Task: estimate the DFT-PBEsol result for barium oxide (BaO) (No. 225) (on the lattice of SrO).
Answer: mean distance to the nearest neighbour 2.567 Å and mean distance from the Ba site to its 6 nearest neighbours 2.567 Å

Task: estimate the DFT-PBEsol result for Zn₂SeTe (No. 115) (-3.6% biaxial strain in the (001) plane, other dimensions held).
Answer: mean distance to the nearest neighbour 2.442 Å, shortest distance from Se to its first shell of neighbours 2.408 Å and longest distance from Se to its first shell of neighbours 2.408 Å